parallel bilayer of Sb2Te3 in AbCaB AbCaB stacking, atomic planes listed from the bottom, A/B/C for anions and a/b/c for cations / rev-vdW-DF2 (remark: not checked against measurements) / interlayer shear mode of rigid layers: 10.0 cm-1 / interlayer breathing mode of rigid layers: 21.0 cm-1
a bilayer of H-MoSeTe (Te-Mo-Se from the bottom) on H-MoSeTe (Se-Mo-Te from the bottom) in AbA CbC stacking, sites lettered from the bottom, anions in capitals / optB86b-vdW (remark: not checked against measurements) / interlayer shear mode of rigid layers: 7.4 cm-1 / interlayer breathing mode of rigid layers: 23.5 cm-1